- Co3NPt [#221], double counting: fixed, kelvin: 600: PBEsol+DMFT at 600 K with a fixed double counting spectral weight on magnetic ions normalised to the total at the poorer edge of the DMFT energy gap, assigned 0 if there is no gap or a broad band sets it 0.0 %